Relaxed structures from a DFT study of these cases:
- tetrakis(dimethylamido)molybdenum adsorbed on a full inhibitor layer of bis(dimethylamino)dimethylsilane (bound by SiMe2(NMe2)2 + H* → SiC4H12N* + C2H7N; 2.1 per nm²) on amorphous SiO2 with 4.1 OH per nm²
- the reaction O-H* + Mo(NMe2)4 → O-Mo(NMe2)3* + HNMe2 (Mo(NMe2)4 = tetrakis(dimethylamido)molybdenum) at a full inhibitor layer of bis(dimethylamino)dimethylsilane (bound by SiMe2(NMe2)2 + H* → SiC4H12N* + C2H7N; 2.1 per nm²) on amorphous SiO2 with 4.1 OH per nm²
- the reaction O-[C4H12NSi]* + Mo(NMe2)4 → O-Mo(NMe2)3* + [C4H12NSi]NMe2 (Mo(NMe2)4 = tetrakis(dimethylamido)molybdenum) at a full inhibitor layer of bis(dimethylamino)dimethylsilane (bound by SiMe2(NMe2)2 + H* → SiC4H12N* + C2H7N; 2.1 per nm²) on amorphous SiO2 with 4.1 OH per nm²
- tetrakis(dimethylamido)molybdenum adsorbed on a full inhibitor layer of bis(dimethylamino)dimethylsilane (bound by SiMe2(NMe2)2 + H* → SiC4H12N* + C2H7N; 2.1 per nm²), less one molecule per cell, on amorphous SiO2 with 4.1 OH per nm²
- the reaction O-H* + Mo(NMe2)4 → O-Mo(NMe2)3* + HNMe2 (Mo(NMe2)4 = tetrakis(dimethylamido)molybdenum) at a full inhibitor layer of bis(dimethylamino)dimethylsilane (bound by SiMe2(NMe2)2 + H* → SiC4H12N* + C2H7N; 2.1 per nm²), less one molecule per cell, on amorphous SiO2 with 4.1 OH per nm²
- the reaction O-[C4H12NSi]* + Mo(NMe2)4 → O-Mo(NMe2)3* + [C4H12NSi]NMe2 (Mo(NMe2)4 = tetrakis(dimethylamido)molybdenum) at a full inhibitor layer of bis(dimethylamino)dimethylsilane (bound by SiMe2(NMe2)2 + H* → SiC4H12N* + C2H7N; 2.1 per nm²), less one molecule per cell, on amorphous SiO2 with 4.1 OH per nm²

They can include metastable forms and reference structures, such as a clean host or a free molecule. Learned potentials proposed many of the starting structures, and made any amorphous part.

A slab (C16H58MoN6O60Si31), relaxed in r2SCAN+rVV10 with the first 34 atoms held:
172
Lattice="12.0481 0 0 -0.1842 12.0409 0 0 0 30" pbc="T T F"
H 6.495 8.504 6
H 1.397 2.37 6.221
H 5.891 4.253 6.189
H 11.44 11.547 6.236
O 0.269 11.591 6.618
O 0.771 2.226 6.933
O 8.161 3.645 7.092
H 10.633 4.226 7.212
Si 6.606 3.958 7.436
Si 6.571 8.685 7.449
Si 0.771 0.764 7.654
O 7.192 10.182 7.744
H 2.94 4.14 7.884
Si 9.444 3.98 8.027
O 5.941 2.668 8.148
O 7.549 7.546 8.092
O 5.076 8.57 8.086
O 2.237 0.405 8.21
O 6.488 5.182 8.481
O 9.145 0.083 8.704
O 11.695 0.874 8.784
O 9.067 5.368 8.81
O 3.884 10.753 8.875
O 9.703 2.679 8.951
Si 7.654 6.183 8.968
Si 7.948 10.878 9.001
Si 3.326 0.06 9.346
Si 10.2 1.178 9.301
Si 4.285 9.267 9.312
O 8.806 9.659 9.647
O 2.968 8.441 9.835
O 6.863 11.426 10.101
O 5.329 9.28 10.562
O 2.308 11.819 10.685
Si 3.013 4.288 9.33
O 3.001 5.884 9.469
O 4.474 1.163 9.661
Si 5.367 2.514 9.669
O 4.384 3.745 9.991
O 1.803 3.568 10.137
O 7.307 6.461 10.519
Si 2.847 7.022 10.573
O 6.543 2.631 10.799
O 10.336 1.084 10.902
Si 9.19 9.482 11.22
O 1.403 6.799 11.281
O 10.669 10.014 11.509
O 11.736 3.255 11.557
O 4.134 7.03 11.575
Si 1.308 3.298 11.659
O 9.005 7.969 11.73
Si 7.085 11.483 11.708
Si 10.475 2.321 11.937
O 9.051 3.155 11.863
Si 4.966 8.401 11.916
O 7.948 0.853 12.041
Si 7.585 2.417 12.026
Si 7.662 7.09 11.959
Si 2.003 0.274 12.141
O 8.154 10.351 12.106
O 1.962 1.91 12.218
O 0.321 11.794 12.359
O 6.398 7.962 12.52
O 1.727 4.571 12.607
Si 1.184 6.11 12.738
O 5.831 11.326 12.713
Si 11.416 10.589 12.823
O 3.973 9.244 12.867
O 7.973 5.963 13.049
O 2.742 11.602 13.269
O 10.758 1.796 13.42
O 11.733 6.087 13.356
O 0.231 9.327 13.355
O 7.066 2.765 13.519
H 9.231 3.874 13.649
O 1.953 7.165 13.724
H 4.94 5.987 13.901
O 10.365 11.228 13.895
Si 3.357 10.266 13.966
Si 1.144 8.449 14.367
H 7.962 10.338 14.447
Si 5.929 11.299 14.372
Si 10.302 0.693 14.525
H 4.842 4.34 14.515
O 9.265 4.268 14.53
Si 8.568 5.731 14.542
O 8.732 0.982 14.781
H 1.005 2.7 14.846
C 4.73 5.391 14.792
O 6.184 0.764 14.917
Si 7.37 1.869 14.891
Si 11.317 6.437 14.917
O 9.746 6.796 14.915
O 2.276 9.474 14.892
O 7.098 10.306 14.867
O 4.546 10.702 14.946
H 2.36 3.796 15.114
H 3.687 5.579 15.054
O 0.12 7.754 15.416
C 1.615 3.178 15.616
O 7.432 5.92 15.646
O 11.186 0.802 15.85
O 11.657 5.211 15.883
H 2.143 2.38 16.145
H 5.614 8.33 16.137
H 9.657 10.202 16.137
O 7.386 2.711 16.231
Si 5.877 5.881 16.16
H 11.229 1.676 16.35
H 6.756 3.438 16.532
H 8.662 8.826 16.647
Si 0.502 4.143 16.74
H 3.986 3.854 16.927
C 5.49 7.541 16.884
C 9.475 9.495 16.957
H 9.657 4.005 17.059
H 10.385 8.904 17.083
N 5.908 4.595 17.349
H 4.465 7.594 17.259
N 11.447 2.977 17.446
H 7.961 11.735 17.387
H 2.081 5.833 17.622
H 1.22 9.911 17.562
H 6.166 7.771 17.712
H -0.129 11.057 17.656
C 4.678 3.933 17.765
H 7.077 10.258 17.782
C 10.113 3.42 17.854
H 9.473 2.549 18.022
H 4.902 2.92 18.117
C 1.374 5.121 18.059
H 7.735 5.264 18.141
C 7.896 10.911 18.112
H 1.027 1.851 18.191
N 9.161 10.2 18.192
C 0.626 10.535 18.246
C 0.017 2.146 18.485
C 6.821 4.776 18.478
H 11.486 1.229 18.622
H 4.182 4.474 18.579
H 0.644 5.698 18.632
H 1.313 11.281 18.676
H 10.141 4.012 18.781
H 1.923 4.489 18.759
H 7.094 3.802 18.897
H 7.643 11.331 19.088
H 9.231 6.445 19.189
H 6.373 5.382 19.276
H 10.907 7.017 19.291
N 0.003 9.712 19.269
H 1.573 8.308 19.409
H 0.07 2.667 19.451
Mo 10.178 9.815 19.779
H 9.596 0.709 19.898
C 9.993 6.856 19.868
C 0.99 8.989 20.048
N 9.569 8.102 20.478
H 1.706 9.664 20.541
H 10.198 6.088 20.63
H 7.516 7.557 20.587
H 0.497 8.391 20.818
C 9.815 0.519 20.95
H 10.676 1.14 21.245
C 8.333 7.936 21.222
N 9.87 11.146 21.164
H 8.953 0.863 21.542
H 8.021 8.89 21.648
H 8.462 7.219 22.046
C 10.174 10.875 22.561
H 10.375 9.811 22.702
H 11.046 11.444 22.915
H 9.325 11.148 23.205

A slab (C16H58MoN6O60Si31), relaxed in r2SCAN+rVV10 with the first 34 atoms held:
172
Lattice="12.0481 0 0 -0.1842 12.0409 0 0 0 30" pbc="T T F"
H 6.495 8.504 6
H 1.397 2.37 6.221
H 5.891 4.253 6.189
H 11.44 11.547 6.236
O 0.269 11.591 6.618
O 0.771 2.226 6.933
O 8.161 3.645 7.092
H 10.633 4.226 7.212
Si 6.606 3.958 7.436
Si 6.571 8.685 7.449
Si 0.771 0.764 7.654
O 7.192 10.182 7.744
H 2.94 4.14 7.884
Si 9.444 3.98 8.027
O 5.941 2.668 8.148
O 7.549 7.546 8.092
O 5.076 8.57 8.086
O 2.237 0.405 8.21
O 6.488 5.182 8.481
O 9.145 0.083 8.704
O 11.695 0.874 8.784
O 9.067 5.368 8.81
O 3.884 10.753 8.875
O 9.703 2.679 8.951
Si 7.654 6.183 8.968
Si 7.948 10.878 9.001
Si 3.326 0.06 9.346
Si 10.2 1.178 9.301
Si 4.285 9.267 9.312
O 8.806 9.659 9.647
O 2.968 8.441 9.835
O 6.863 11.426 10.101
O 5.329 9.28 10.562
O 2.308 11.819 10.685
Si 3.014 4.289 9.33
O 3.005 5.884 9.467
O 4.474 1.163 9.662
Si 5.367 2.514 9.669
O 4.384 3.745 9.992
O 1.803 3.572 10.14
O 7.303 6.467 10.515
Si 2.851 7.021 10.572
O 6.542 2.631 10.801
O 10.334 1.083 10.901
Si 9.193 9.484 11.22
O 1.408 6.794 11.28
O 10.669 10.024 11.513
O 11.737 3.253 11.559
O 4.138 7.029 11.574
Si 1.309 3.298 11.662
O 9.009 7.97 11.727
Si 7.087 11.48 11.71
Si 10.473 2.322 11.934
O 9.05 3.156 11.86
Si 4.969 8.401 11.916
O 7.945 0.852 12.044
Si 7.585 2.417 12.027
Si 7.664 7.093 11.954
Si 2.006 0.275 12.142
O 8.158 10.352 12.107
O 1.967 1.911 12.219
O 0.322 11.801 12.366
O 6.402 7.963 12.521
O 1.726 4.568 12.616
Si 1.186 6.108 12.738
O 5.842 11.314 12.725
Si 11.418 10.593 12.828
O 3.975 9.242 12.867
O 7.977 5.954 13.03
O 11.731 6.091 13.348
O 0.241 9.33 13.343
O 2.747 11.602 13.268
O 10.751 1.794 13.416
O 7.07 2.766 13.521
H 9.226 3.871 13.655
O 1.954 7.161 13.727
H 4.942 5.868 13.821
O 10.375 11.225 13.916
Si 3.362 10.266 13.965
Si 1.147 8.451 14.361
Si 5.938 11.299 14.384
Si 10.302 0.697 14.528
H 4.875 4.242 14.492
O 9.255 4.27 14.535
Si 8.56 5.736 14.529
H 7.99 10.383 14.523
C 4.737 5.299 14.731
O 8.732 0.984 14.791
O 6.182 0.769 14.916
Si 7.369 1.873 14.896
H 0.968 2.662 14.886
Si 11.312 6.446 14.906
O 9.739 6.798 14.9
O 2.277 9.476 14.889
O 7.11 10.321 14.907
O 4.552 10.697 14.948
H 3.686 5.473 14.974
H 2.331 3.744 15.176
O 0.11 7.766 15.402
O 7.411 5.942 15.616
C 1.567 3.139 15.665
O 11.193 0.834 15.848
O 11.66 5.226 15.876
H 5.509 8.311 15.992
Si 5.845 5.872 16.098
H 2.072 2.34 16.215
O 7.376 2.716 16.235
H 11.174 1.702 16.356
H 9.875 9.286 16.399
H 6.76 3.454 16.534
Si 0.453 4.138 16.759
C 5.374 7.538 16.754
H 4.011 3.811 16.923
H 9.594 4.11 17.008
H 8.282 8.754 16.954
H 4.328 7.565 17.072
N 5.903 4.631 17.334
C 9.327 8.884 17.264
H 9.438 11.572 17.321
N 11.338 3.025 17.456
H 9.739 7.898 17.496
H 1.392 9.317 17.5
H 5.994 7.819 17.609
H 2.043 5.797 17.684
C 10.028 3.555 17.836
C 4.685 3.959 17.767
H 7.841 11.017 17.847
H 9.35 2.728 18.063
C 1.322 5.087 18.099
H 7.691 5.415 18.12
C 8.898 11.08 18.141
H 4.93 2.974 18.18
H 0.834 1.835 18.271
H 0.695 7.929 18.356
N 9.43 9.755 18.425
H 1.103 11.535 18.391
C 11.887 2.198 18.534
H 4.157 4.531 18.539
C 6.799 4.89 18.462
C 1.214 8.879 18.491
H 11.25 1.322 18.689
H 10.092 4.206 18.721
H 0.587 5.662 18.668
H 1.852 4.437 18.798
H 7.114 3.944 18.913
H 2.199 8.673 18.94
H 8.97 11.71 19.03
H 6.314 5.496 19.239
N 0.43 9.761 19.34
C 1.021 11.086 19.392
H 11.955 2.748 19.483
H 2.036 11.043 19.815
H 8.441 7.382 19.864
Mo 10.656 9.339 19.865
H 0.418 11.743 20.022
H 9.193 5.796 20.124
N 10.478 7.458 20.354
C 9.168 6.839 20.472
H 11.561 5.704 20.812
H 0.397 7.226 21.037
H 8.163 10.472 21.009
C 11.468 6.75 21.144
N 10.22 10.418 21.414
H 8.809 6.821 21.513
C 8.857 10.735 21.809
H 8.749 11.809 22.017
H 11.208 6.722 22.214
H 0.121 10.424 22.185
C 11.159 10.705 22.487
H 8.557 10.197 22.721
H 11.16 11.778 22.729
H 10.908 10.165 23.412

A slab (C8H34N2O60Si31), relaxed in r2SCAN+rVV10 with the first 34 atoms held:
135
Lattice="12.0481 0 0 -0.1842 12.0409 0 0 0 27.5" pbc="T T F"
H 6.495 8.504 6
H 1.397 2.37 6.221
H 5.891 4.253 6.189
H 11.44 11.547 6.235
O 0.269 11.591 6.618
O 0.771 2.226 6.933
O 8.161 3.645 7.092
H 10.633 4.226 7.212
Si 6.606 3.958 7.436
Si 6.571 8.685 7.449
Si 0.771 0.764 7.654
O 7.192 10.182 7.743
H 2.94 4.14 7.884
Si 9.444 3.98 8.027
O 5.941 2.668 8.148
O 7.549 7.546 8.092
O 5.076 8.57 8.086
O 2.237 0.405 8.21
O 6.488 5.182 8.481
O 9.145 0.083 8.704
O 11.695 0.874 8.784
O 9.067 5.368 8.81
O 3.884 10.753 8.875
O 9.703 2.679 8.951
Si 7.654 6.183 8.968
Si 7.948 10.878 9
Si 3.326 0.06 9.347
Si 10.2 1.178 9.301
Si 4.285 9.267 9.312
O 8.806 9.659 9.647
O 2.968 8.441 9.835
O 6.863 11.426 10.101
O 5.329 9.28 10.562
O 2.308 11.819 10.685
Si 3.012 4.289 9.33
O 3.001 5.884 9.47
O 4.474 1.164 9.662
Si 5.367 2.515 9.668
O 4.383 3.745 9.991
O 1.802 3.571 10.141
O 7.303 6.466 10.515
Si 2.849 7.022 10.574
O 6.542 2.635 10.798
O 10.335 1.081 10.901
Si 9.194 9.486 11.22
O 1.406 6.8 11.284
O 10.67 10.022 11.512
O 11.736 3.249 11.56
O 4.137 7.03 11.575
Si 1.308 3.298 11.662
O 9.009 7.972 11.726
Si 7.086 11.481 11.709
Si 10.474 2.317 11.937
O 9.053 3.154 11.861
Si 4.969 8.4 11.917
O 7.944 0.854 12.037
Si 7.586 2.419 12.023
Si 7.666 7.093 11.953
Si 2.005 0.275 12.142
O 8.158 10.353 12.107
O 1.967 1.911 12.22
O 0.322 11.799 12.365
O 6.402 7.961 12.521
O 1.719 4.571 12.615
Si 1.18 6.111 12.74
O 5.841 11.317 12.723
Si 11.42 10.591 12.828
O 3.978 9.242 12.869
O 7.987 5.957 13.029
O 0.243 9.328 13.343
O 2.746 11.601 13.267
O 10.754 1.788 13.419
O 11.725 6.098 13.351
O 7.07 2.769 13.517
H 9.233 3.87 13.648
H 5.027 5.724 13.724
O 1.952 7.159 13.732
O 10.376 11.221 13.914
Si 3.361 10.266 13.967
Si 1.146 8.451 14.365
Si 5.935 11.303 14.383
Si 10.297 0.689 14.529
H 4.88 4.138 14.471
O 9.27 4.27 14.526
Si 8.565 5.731 14.529
H 7.974 10.363 14.48
C 4.764 5.209 14.651
O 8.724 0.976 14.774
H 3.71 5.425 14.836
O 6.175 0.775 14.914
Si 7.369 1.871 14.888
H 0.95 2.673 14.867
Si 11.31 6.449 14.912
O 9.735 6.797 14.92
O 2.278 9.475 14.891
O 7.111 10.329 14.902
O 4.55 10.702 14.948
H 2.324 3.743 15.141
O 0.109 7.767 15.408
C 1.565 3.141 15.64
O 7.404 5.918 15.607
H 5.461 8.249 15.848
O 11.169 0.822 15.86
O 11.659 5.222 15.875
Si 5.824 5.827 16.037
H 2.072 2.335 16.175
O 7.391 2.716 16.228
H 11.171 1.694 16.356
H 6.767 3.451 16.517
C 5.309 7.502 16.631
Si 0.468 4.141 16.748
H 4.007 3.751 16.838
H 4.254 7.527 16.914
H 9.619 4.101 17.049
N 5.871 4.608 17.296
N 11.372 3.021 17.465
H 5.9 7.822 17.492
H 2.097 5.785 17.623
C 4.673 3.881 17.69
C 10.059 3.529 17.863
H 9.388 2.692 18.067
H 4.945 2.887 18.061
C 1.357 5.11 18.063
H 7.618 5.432 18.129
H 0.883 1.813 18.224
C 6.735 4.877 18.445
C 11.946 2.179 18.52
H 4.124 4.402 18.483
H 0.64 5.726 18.612
H 11.308 1.307 18.684
H 10.116 4.156 18.765
H 1.871 4.471 18.783
H 7.068 3.933 18.888
H 6.214 5.454 19.219
H -0.003 2.72 19.471

A slab (C16H58MoN6O60Si31), relaxed in r2SCAN+rVV10 with the first 34 atoms held:
172
Lattice="12.0481 0 0 -0.1842 12.0409 0 0 0 30" pbc="T T F"
H 6.495 8.504 6
H 1.397 2.37 6.221
H 5.891 4.253 6.189
H 11.44 11.547 6.235
O 0.269 11.591 6.618
O 0.771 2.226 6.933
O 8.161 3.645 7.092
H 10.633 4.226 7.212
Si 6.606 3.958 7.436
Si 6.571 8.685 7.449
Si 0.771 0.764 7.654
O 7.192 10.182 7.744
H 2.94 4.14 7.884
Si 9.444 3.98 8.027
O 5.941 2.668 8.148
O 7.549 7.546 8.092
O 5.076 8.57 8.086
O 2.237 0.405 8.21
O 6.488 5.182 8.481
O 9.145 0.083 8.704
O 11.695 0.874 8.784
O 9.067 5.368 8.81
O 3.884 10.753 8.875
O 9.703 2.679 8.951
Si 7.654 6.183 8.968
Si 7.948 10.878 9.001
Si 3.326 0.06 9.346
Si 10.2 1.178 9.301
Si 4.285 9.267 9.312
O 8.806 9.659 9.647
O 2.968 8.441 9.835
O 6.863 11.426 10.101
O 5.329 9.28 10.562
O 2.308 11.819 10.685
Si 3.017 4.3 9.335
O 3.01 5.896 9.472
O 4.474 1.165 9.664
Si 5.369 2.516 9.667
O 4.387 3.747 9.991
O 1.808 3.611 10.168
O 7.326 6.457 10.526
Si 2.842 7.025 10.584
O 6.564 2.641 10.776
O 10.345 1.074 10.9
Si 9.184 9.491 11.222
O 1.402 6.79 11.3
O 10.655 10.054 11.49
O 11.751 3.232 11.572
O 4.126 7.035 11.59
Si 1.317 3.316 11.687
O 9.012 7.979 11.746
Si 7.085 11.499 11.701
O 9.086 3.152 11.861
Si 4.969 8.4 11.916
O 7.972 0.86 12.009
Si 10.498 2.293 11.956
Si 7.614 2.424 11.995
Si 7.672 7.088 11.97
Si 2.01 0.304 12.133
O 8.137 10.352 12.107
O 2.01 1.938 12.224
O 0.307 11.876 12.328
O 6.403 7.961 12.516
O 1.687 4.583 12.666
O 5.822 11.387 12.701
Si 1.155 6.125 12.768
Si 11.425 10.647 12.782
O 3.988 9.263 12.862
O 7.971 5.968 13.075
O 0.331 9.412 13.225
O 2.735 11.62 13.264
O 10.772 1.777 13.443
O 11.7 6.144 13.392
O 7.074 2.768 13.479
H 9.371 3.877 13.63
O 1.924 7.19 13.746
H 4.987 5.493 13.812
O 10.392 11.226 13.901
Si 3.372 10.292 13.951
Si 1.143 8.523 14.305
H 7.967 10.383 14.298
Si 5.937 11.333 14.357
O 9.346 4.254 14.519
Si 10.302 0.694 14.571
Si 8.578 5.685 14.555
O 8.708 0.973 14.735
H 5.082 3.966 14.68
Si 7.368 1.878 14.845
C 4.813 5.018 14.782
O 7.136 10.341 14.783
O 6.181 0.784 14.945
Si 11.286 6.573 14.938
O 2.285 9.508 14.88
O 4.56 10.726 14.934
H 3.742 5.076 14.982
O 9.689 6.813 14.955
H 5.925 8.144 15.158
O 0.01 7.976 15.327
O 7.448 5.63 15.685
O 11.077 0.835 15.934
H 1.338 0.605 16.026
H 2.034 3.398 16.04
O 11.753 5.48 16.006
H 7.59 3.685 16.132
Si 5.834 5.868 16.08
H 2.64 6.486 16.062
C 5.606 7.705 16.105
O 7.232 2.789 16.155
H 4.562 7.977 16.273
H 0.233 10.518 16.319
H 2.477 11.541 16.504
H 0.544 2.801 16.761
H 9.164 9.029 16.829
C 1.533 12.002 16.815
C 1.402 3.456 16.931
H 6.204 8.187 16.883
H 4.411 3.557 16.991
H 7.436 10.463 17.024
H 10.285 3.125 17.076
C 2.225 6.414 17.067
Si 0.822 5.196 17.19
N 0.518 10.996 17.171
H 1.887 7.409 17.362
N 5.577 5.181 17.623
H 2.056 9.598 17.617
H 7.791 0.051 17.693
H 1.91 0.567 17.702
H 3.046 6.129 17.732
H 10.707 9.286 17.659
C 9.637 9.461 17.722
H 1.983 3.064 17.767
N 9.34 10.883 17.839
C 7.88 11.049 17.831
Mo 10.791 0.283 17.875
H 8.816 3.6 17.942
C 4.892 3.937 17.89
H 10.404 6.435 17.933
C 9.772 3.068 18.038
C 1.151 10.022 18.066
H 5.583 3.163 18.247
H 0.466 9.214 18.319
N 9.553 1.683 18.425
H 6.803 6.619 18.548
H 9.247 8.914 18.594
H 4.118 4.08 18.66
N 0.006 5.384 18.693
H 10.368 3.613 18.78
C 6.266 5.699 18.788
H 7.453 10.688 18.777
C 10.933 6.279 18.875
H 1.429 10.54 18.983
H 7.581 1.925 19.16
H 6.999 4.977 19.175
H 0.183 2.352 19.3
H 11.241 7.262 19.266
C 8.583 1.623 19.503
N 11.811 0.312 19.563
H 5.561 5.923 19.6
H 10.212 5.857 19.589
H 1.581 4.479 19.749
H 8.521 0.614 19.912
C 0.733 5.147 19.922
C 0.213 1.584 20.077
H 11.196 10.398 20.168
H 8.865 2.307 20.317
H 1.25 1.529 20.443
H 1.124 6.077 20.363
C 11.563 11.337 20.586
H 0.087 4.671 20.672
H 11.633 1.932 20.913
H 0.502 11.15 21.037
H 10.889 11.633 21.405

A slab (C14H51MoN5O60Si31), relaxed in r2SCAN+rVV10 with the first 34 atoms held:
162
Lattice="12.0481 0 0 -0.1842 12.0409 0 0 0 30" pbc="T T F"
H 6.495 8.504 6
H 1.397 2.37 6.221
H 5.891 4.253 6.189
H 11.44 11.547 6.235
O 0.269 11.591 6.618
O 0.771 2.226 6.933
O 8.161 3.645 7.092
H 10.633 4.226 7.212
Si 6.606 3.958 7.436
Si 6.571 8.685 7.449
Si 0.771 0.764 7.654
O 7.192 10.182 7.744
H 2.94 4.14 7.884
Si 9.444 3.98 8.027
O 5.941 2.668 8.148
O 7.549 7.546 8.092
O 5.076 8.57 8.086
O 2.237 0.405 8.21
O 6.488 5.182 8.481
O 9.145 0.083 8.704
O 11.695 0.874 8.784
O 9.067 5.368 8.81
O 3.884 10.753 8.875
O 9.703 2.679 8.951
Si 7.654 6.183 8.968
Si 7.948 10.878 9.001
Si 3.326 0.06 9.346
Si 10.2 1.178 9.301
Si 4.285 9.267 9.312
O 8.806 9.659 9.647
O 2.968 8.441 9.835
O 6.863 11.426 10.101
O 5.329 9.28 10.562
O 2.308 11.819 10.685
Si 3.019 4.3 9.335
O 3.021 5.895 9.474
O 4.476 1.163 9.663
Si 5.371 2.514 9.669
O 4.388 3.745 9.992
O 1.808 3.611 10.166
O 7.314 6.462 10.521
Si 2.848 7.026 10.583
O 6.554 2.634 10.797
O 10.335 1.063 10.899
Si 9.19 9.48 11.217
O 1.408 6.801 11.292
O 10.67 10.025 11.46
O 11.741 3.224 11.553
O 4.131 7.042 11.59
Si 1.306 3.316 11.682
O 9.01 7.969 11.741
Si 7.092 11.487 11.706
Si 10.493 2.286 11.946
O 9.08 3.143 11.861
Si 4.97 8.407 11.921
O 7.97 0.851 12.023
Si 7.611 2.414 12.01
Si 7.667 7.087 11.964
Si 2.005 0.303 12.131
O 8.149 10.344 12.107
O 1.997 1.937 12.221
O 0.303 11.863 12.31
O 6.405 7.965 12.52
O 1.653 4.587 12.658
O 5.842 11.366 12.726
Si 1.127 6.133 12.751
Si 11.441 10.616 12.751
O 3.993 9.267 12.874
O 7.96 5.95 13.052
O 0.348 9.392 13.202
O 11.644 6.194 13.299
O 2.726 11.617 13.264
O 10.773 1.761 13.43
O 7.101 2.748 13.511
H 9.36 3.86 13.613
H 5.01 5.63 13.554
O 1.897 7.167 13.763
O 10.384 11.188 13.851
Si 3.357 10.29 13.961
H 4.977 4.038 14.301
Si 1.124 8.51 14.314
H 7.96 10.357 14.407
Si 5.935 11.324 14.382
Si 10.33 0.642 14.526
O 9.331 4.235 14.503
C 4.763 5.095 14.473
Si 8.545 5.654 14.537
H 3.688 5.206 14.629
O 8.749 0.926 14.764
Si 7.421 1.856 14.871
Si 11.258 6.551 14.87
O 2.273 9.496 14.882
O 7.109 10.32 14.858
O 4.54 10.746 14.944
O 6.22 0.774 14.973
O 9.655 6.774 14.961
O -0.034 7.951 15.301
H 5.898 8.164 15.281
O 7.367 5.575 15.625
O 11.825 5.382 15.804
O 11.165 0.773 15.869
Si 5.717 5.784 15.904
H 7.507 3.706 16.129
C 5.476 7.607 16.12
O 7.388 2.748 16.204
H 4.412 7.85 16.189
H 4.091 3.477 16.422
H 2.618 5.929 16.8
H 1.453 3.125 16.89
H 8.51 9.12 16.865
H 5.961 7.986 17.023
H 7.439 11.322 17.075
H 11.817 2.853 17.313
N 5.327 4.916 17.323
H 1.816 9.652 17.299
C 4.557 3.691 17.383
H 9.665 4.812 17.384
Si 0.333 5.26 17.359
H 1.746 7.304 17.485
H 10.158 8.89 17.469
H 5.186 2.832 17.647
C 0.653 3.446 17.564
C 1.905 6.228 17.573
H 0.123 9.207 17.592
C 9.22 9.412 17.649
N 9.425 10.845 17.639
H 2.531 11.923 17.565
Mo 10.919 12.033 17.669
H 8.531 0.626 17.763
C 8.178 11.585 17.838
C 0.947 9.822 17.946
N 0.574 11.222 17.954
H 3.758 3.776 18.132
H 9.109 6.341 18.076
C 9.779 5.485 18.237
C 1.905 0.02 18.291
H 1.622 1.072 18.294
N 11.158 5.915 18.37
H 2.388 6.031 18.534
H 6.535 6.16 18.51
H 0.948 3.207 18.588
C 5.965 5.232 18.584
H 8.805 9.078 18.613
H 9.969 2.529 18.651
H 7.752 11.382 18.829
H 6.658 4.437 18.895
H 1.223 9.493 18.96
H 9.432 4.952 19.133
H 2.113 11.807 19.286
N 10.956 0.852 19.417
H 5.222 5.356 19.383
C 10.244 2.093 19.614
C 11.396 6.689 19.567
H 0.388 7.013 19.617
H 10.767 7.589 19.584
H 9.322 1.947 20.196
H 10.859 2.832 20.151
H 11.172 6.115 20.478
H 11.618 11.297 20.483
C 11.239 0.172 20.669
H 10.135 11.944 21.209
H 11.834 0.811 21.336
